PET-OMat-S+D3(BJ) (machine-learned potential) gives a Cl substitutional on Se in germanium diselenide (GeSe2) (C2/m, No. 12) (on 1 of 24 sublattice sites) a substitution energy E_sub of -0.48 eV. r2SCAN meta-GGA predicts that a S substitutional on O (4-fold site) in Cu2WO5 (C2/m, No. 12) (on 1 of 20 sublattice sites) (remark: doubtful) has a substitution energy E_sub of 1.60 eV. optB88-vdW gives a Pb substitutional on Al in Ta2NiAl3 (R-3m, No. 166) (on 1 of 12 sublattice sites) (remark: doubtful: it includes the strain energy of another functional's geometry) a substitution energy E_sub of 2.99 eV. DFT (PBEsol) gives N substituting for Ge in GeSi7 (R-3m) (under +0.8% of biaxial strain in the (0001) plane ({111} on the underlying cubic axes), 1 in 4) a substitution energy E_sub of 1.42 eV.